Calculated properties

B11 TiAu (space group P4/nmm) by MN12-L → density of states within about 0.4 eV of the Fermi level 0.520 states/eV per atom
CFe3Ti (space group #221), neutral Ti_Fe, 35-site supercell by HSE06 → density of states within about 0.4 eV of the Fermi level 0.192 states/eV per atom
HfSe8Ta2Ti, Br_Se (site 1 of 8) in a sheet, 1-in-32 replacement by PBEsol → density of states within about 0.4 eV of the Fermi level 0.357 states/eV per atom
HfNi4P2 (space group #136) by r2SCAN+rVV10 → density of states within about 0.4 eV of the Fermi level 0.643 states/eV per atom
MoTe4Ti (space group #187) by rev-vdW-DF2 → density of states within about 0.4 eV of the Fermi level 0.426 states/eV per atom
Ge2Ti2W (space group #127), Hf_Ti, 1-in-12 replacement by r²SCAN → density of states within about 0.4 eV of the Fermi level 0.401 states/eV per atom
Al4AsGa2N5 (space group #8), neutral V_N (site 3 of 5), 24-site supercell by HSE06 → density of states within about 0.4 eV of the Fermi level 0.114 states/eV per atom
InNi3S2Sn (space group #166) by PBEsol → density of states within about 0.4 eV of the Fermi level 0.484 states/eV per atom
Co3Ni5Cu2 (space group P3m1) by HSE12s → density of states within about 0.4 eV of the Fermi level 0.344 states/eV per atom, largest spin moment on one atom 2.269 μB
Y5Ru2Ga (space group Fmmm), Cd substituting for Ga, 1 in 4 by GAM → density of states within about 0.4 eV of the Fermi level 0.843 states/eV per atom
6R-TaSe2 (space group R3m), S substituting for Se (site 2 of 4), 1 in 16 by HSE06+D3(BJ) → density of states within about 0.4 eV of the Fermi level 0.367 states/eV per atom
HfCrPt6 (space group P4/mmm), neutral Cr-on-Pt antisite (next to 4 Hf and 8 Pt), 32-atom cell by r²SCAN → density of states within about 0.4 eV of the Fermi level 0.763 states/eV per atom, spin polarisation near the Fermi level 51.51 %, net spin moment of the cell 16.88 μB, largest spin moment on one atom 3.458 μB